formula	system	method	remark	share of the named motion in the band [%]
amorphous SiO2 with 4.1 OH per nm²	band of the antisymmetric deformation of CH3 bonded to N (mixed with the antisymmetric deformation of CH3 bonded to C; scissor of CH2 bonded to C and N; 6 modes per cell) at the reacting site after the step O-H* + Hf(NEtMe)4 → O-Hf(NEtMe)3* + HNEtMe, 1.5 nm² cell	r²SCAN+rVV10	one small patch, and a learned potential made the glass; the product may have lower forms	69
clean Si(001)-(2×1) surface	band of the umbrella of SiH3 bonded to C (mixed with the antisymmetric deformation of SiH3 bonded to C; one mode per cell) at the reacting site after the step SiH4(g) → SiH3* + H* (at the two atoms of one dimer (bare Si and bare C)), lateral cell size 2.4 nm²	r²SCAN+rVV10	the structure has an imaginary mode, so may not be a minimum; the product may have lower forms	69
β-Si₃N₄(0001) surface terminated with 6.0 NH₂ and 6.0 NH per nm²	band of the rock of CH3 bonded to Si (the highest in wavenumber of 3 such; 3 modes per cell) at the reacting site after the step N-H* + SiMe3Cl → N-SiMe3* + HCl, lateral cell size 1.5 nm²	r²SCAN+rVV10	the product may have lower forms	69
HfO₂(1̄11) (monoclinic, hydroxylated, terminal OH 2.3/nm², bridging OH 2.3/nm²)	band of the skeletal bend at W bonded to five F and two O (mixed with the skeletal bend at Hf bonded to F and six O; the 3rd highest in wavenumber of 3 such; one mode per cell) at the reacting site after the step O-H* + WF6 → O-WF5* + HF, lateral cell size 1.3 nm²	r²SCAN+rVV10	the product may have lower forms; less sure, as it couples to atoms that were held	69